Calculated properties

Within MACE-MPA-0 (machine-learned potential), Ni2LaBO6 (R32, no. 155) (remark: doubtful: it relaxed to a cell whose proportions differ from the given one's by over 8%) is found to have an incompressibility of 127 GPa.
Within Stillinger-Weber (force field), ordered Cd0.75Hg0.25S0.25Te0.75 (P3m1, no. 156) is found to have a Hill-averaged shear modulus G_H of 21.27 GPa, an E_Hill of 55.37 GPa, a second-order elastic constant C11 of 76.12 GPa, a second-order elastic constant C12 of 33.06 GPa, a second-order elastic constant C13 of 29.78 GPa and a second-order elastic constant C33 of 81.34 GPa.
orthorhombic MgGeN2 (Pna21) (+1% biaxial strain in the (001) plane) was studied in vdW-DF-cx, where its electron band mass equals 0.24 mₑ.
MoWCSi (P3m1, no. 156) was studied in rSCAN, where its D(E) averaged from about 0.2 eV below to about 0.2 eV above E_F equals 0.315 states/eV per atom and its mean Fermi velocity ⟨v_F⟩ equals 4.624 10⁵ m/s.
TlScS2 (P6_3/mmc, no. 194) (under +3.6% shear between [0001] and [1-100]) was studied in SevenNet-0 (machine-learned potential), where its E_strain equals 1.132 meV/atom and its shear component of the stress tensor equals 0.438 GPa.
ZnPbSSe (P-6m2, no. 187) was studied in PBE0, where its calculated bandgap energy equals 1.81 eV.
Sn2TiO6 (C2, no. 5) was studied in r2SCAN (remark: doubtful), where its hole conductivity effective mass (directional harmonic mean) equals 3.663 mₑ.
NiP2O6 (P-31m, no. 162) was studied in PBEsol (remark: not the ground state), where its volume equals 8.4 A^3/atom.